Computed values

compound	system	theory	remark	initial-state O 1s binding-energy shift (relative to its element's mean in the defect-free film) [eV]	initial-state O 1s binding-energy shift (relative to the same atom without the defect) [eV]
am-InGaZnO4	O atom (bonded to 3 In; 2.94 Å from the defect) at an O vacancy (charge +2; the missing O was bonded to 2 In, 1 Ga and 1 Zn; nearest metals In at 2.3 Å, In at 2.3 Å, Zn at 2.5 Å, Ga at 2.9 Å and Ga at 3.2 Å)	r²SCAN	not checked against measurements; a learned potential made the glass; without the cell's charged background, about 0.2 eV higher per unit of positive charge; with the core hole its sign may differ	-0.11	0.31